Simulation summary

Compound  Symmetry  Functional  Remark  Result
HgCd₅S₄Te₂  P1  PBEsol  without LO-TO splitting  highest zone-center phonon frequency 280 cm-1
ZnMgSSe  Pmm2  r2SCAN  -  longest distance from Zn to its first shell of neighbours 2.452 Å